r²SCAN+rVV10//rev-vdW-DF2 predicts that the reaction CH3CH2CH2C* → CH3CH2CHC* + H* on Si-terminated CoSi2(111) (remark: not checked against measurements) has a reaction energy relative to isolated adsorbed species, without coadsorbate interactions of -0.16 eV. rev-vdW-DF2 gives the reaction Al(hfac)(CH3)* → Al(CH3)* + hfac* on Cu(111) (hfac: hexafluoroacetylacetonate) (remark: this method puts whole depositions too far uphill) a reaction energy relative to isolated adsorbed species, without coadsorbate interactions of 1.68 eV. RPBE//rev-vdW-DF2 predicts that the reaction H2* → 2 H* on Al-terminated θ-CuAl2(001) precovered with 15.7 Al per nm² (A = 1.46 nm²) (remark: not checked against measurements; a stray imaginary mode, so a lower structure may lie near) has a reaction energy relative to isolated adsorbed species, without coadsorbate interactions of -0.13 eV. optB88-vdW//rev-vdW-DF2 gives splitting of chemisorbed SiFI3 into adsorbed SiI3 and a fluorine adatom on Si-terminated WSi2(112) with the tetragonal structure (remark: not checked against measurements) a reaction energy relative to isolated adsorbed species, without coadsorbate interactions of -1.46 eV. optB88-vdW//rev-vdW-DF2 gives the reaction CH3I* → CH3* + I* on Si-terminated Mo3Si(110) (remark: not checked against measurements) a reaction energy relative to isolated adsorbed species, without coadsorbate interactions of -1.17 eV. r²SCAN+rVV10 predicts that the reaction SiH(NMe2)3 → Si(NMe2)3* + H* (SiH(NMe2)3 = tris(dimethylamino)silane) on bare (110) face of tungsten (supercell area of 1.13 nm²) (remark: not checked against measurements) has a reaction energy before product desorption, relative to the separated reactants of -3.76 eV. optB88-vdW//rev-vdW-DF2 predicts that the reaction SiBr2I* → SiBr2* + I* on Si-terminated TaSi2(10-12) (remark: not checked against measurements; the surface itself rearranges) has a reaction energy relative to isolated adsorbed species, without coadsorbate interactions of -0.39 eV. r²SCAN+rVV10 predicts that the reaction Hf(NMe2)4 → HfC8H24N4(H)* (in which the surface's O-H bond parts, with what it took from the surface in brackets; Hf(NMe2)4 = tetrakis(dimethylamido)hafnium) at a full inhibitor layer of ethanol (bound by EtOH + OH* → C2H5O* + H2O; 5.9 per nm²) on OH-terminated amorphous HfO2 (6.7 OH nm⁻²) (supercell area of 1.19 nm²) (remark: not checked against measurements; a product has no bond to the surface, and might desorb; one patch of a glass that a learned potential made) has a reaction energy before product desorption, relative to the separated reactants of 0.84 eV.